amorphous InGaZnO4, H atom (neighbours Zn at 1.62 Å (which has 3 O), Ga at 1.83 Å (5 O); nearest O at 2.48 and 2.58 Å) at interstitial H (charge -1; as H on metal; nearest metals Zn at 1.6 Å, Ga at 1.8 Å, Ga at 2.7 Å, In at 3.1 Å and Ga at 3.3 Å) / HSE06 on r²SCAN geometries (remark: such values missed their lab check, which had only other elements; a learned potential made the glass; usually not the lowest form at this charge) / ²H quadrupole coupling constant C_Q: 0.069 MHz / η (EFG): 0.27